Calculated properties

1. C3H12GaN in R3m: DFT (LDA) hole mass (harmonic mean over directions) 1.479 m_e
2. β-O3Te, [0001] axis strained uniaxially by -2.4%: SG4 hole mass (harmonic mean over directions) 2.459 m_e, energy relative to the unstrained cell 3.921 meV/atom, uniaxial stress, positive in tension -4.334 GPa
3. orthorhombic AgCNS, ε_biax = +3% in the (001) plane, all other strains zero: DFT-r2SCAN hole mass (harmonic mean over directions) 0.898 m_e, energy relative to the unstrained cell 4.269 meV/atom, mean in-plane stress, positive in tension 1.151 GPa
4. Al5AsGaP5 in Pmm2: SCAN+rVV10 hole mass (harmonic mean over directions) 0.354 m_e
5. Rb2KCu3P2 in R-3m: r2SCAN+D3(BJ) hole mass (harmonic mean over directions) 1.177 m_e
6. Br2CaI2Rb2 in I4/mmm: DFT-r2SCAN (remark: doubtful) hole mass (harmonic mean over directions) 1.749 m_e
7. β-O in R-3m, (0001) biaxial strain, ε = -2%: HSEsol (remark: doubtful) hole mass (harmonic mean over directions) 4.580 m_e
8. chalcopyrite BCuSe2 in I-42d, (001) biaxial strain, ε = -3%: DFT-PBEsol hole mass (harmonic mean over directions) 0.473 m_e, median energy of the optical transitions 4.494 eV, energy relative to the unstrained cell 14.81 meV/atom, mean in-plane stress, positive in tension -4.888 GPa
9. chalcopyrite-type P2SiZn, (001) biaxial strain, ε = -1.6%: DFT-r2SCAN hole mass (harmonic mean over directions) 0.289 m_e, energy relative to the unstrained cell 4.702 meV/atom, mean in-plane stress, positive in tension -2.543 GPa; vs experiment: unstrained P2SiZn (I-42d): hole mass 0.4 m_e
10. Ga4SiC4 in P63mc, -0.75% biaxial strain in the (0001) plane: GLLB-SC hole mass (harmonic mean over directions) 0.580 m_e
11. K2NiF4-type O4SnSr2 in I4/mmm, external pressure of 6 GPa: LAK hole mass (harmonic mean over directions) 1.375 m_e
12. PbTiGe2O7 in C2: DFT-r2SCAN hole mass (harmonic mean over directions) 1.628 m_e
13. C26H18N4Ni in Cmc21, external pressure of 4.5 GPa: DFT (LDA) hole mass (harmonic mean over directions) 1.659 m_e
14. C6H12N2S4Sn in C2/c: optB88-vdW (remark: doubtful) hole mass (harmonic mean over directions) 4.396 m_e
15. ordered K0.5Na0.5Sr0.5Ca0.5Cl3 in R3: PBEsol+D3(BJ) (remark: doubtful) hole mass (harmonic mean over directions) 2.488 m_e
16. ordered Ba1.5Ca0.5HfO4 in P-3m1: DFT-PBEsol (remark: doubtful) hole mass (harmonic mean over directions) 1.690 m_e